First-principles data

GGA-PBEsol gives Mg2 N1 Sc1 in R-3m, rhombohedral (cell parameters taken from Mg₂InN) a bulk modulus of 70 GPa.
Stillinger-Weber (force field) predicts that ordered Cd₀.₅Zn₀.₅Se₀.₈₇₅Te₀.₁₂₅ in P3m1, trigonal has a shear modulus (Hill average) of 27.99 GPa, a Young's modulus (Hill average) of 72.65 GPa, an elastic constant C11 of 110.0 GPa, an elastic constant C12 of 45.12 GPa, an elastic constant C13 of 35.24 GPa and an elastic constant C33 of 91.28 GPa.
M06 predicts that Cd1 Pb4 S5 in I4/mmm, tetragonal (+2% axial strain in the [100] direction) has a calculated band gap of 1.76 eV.
HSE06 hybrid DFT gives D024 TiPt₃ in P6₃/mmc, hexagonal ([0001], [11-20] shear strain component = +3.38%) a density of states within about 0.4 eV of the Fermi level of 0.240 states/eV per atom.
r2SCAN+rVV10 predicts that Cd1 Pb4 Se2 Te3 in I4mm, tetragonal (remark: doubtful) has a hole mass (harmonic mean over directions) of 0.271 m_e.
MACE-MPA-0 (machine-learned potential) gives Fe4C3O in R-3m a volume of 9.3 Å³/atom.
SevenNet-0 (machine-learned potential) predicts that As1 F3 O4 Sn3 in R3, rhombohedral has a formation energy of -1.72 eV/atom.
GGA-PBEsol predicts that Co2 Fe9 Pt1 in P4/mmm, tetragonal has a formation energy of -0.02 eV/atom.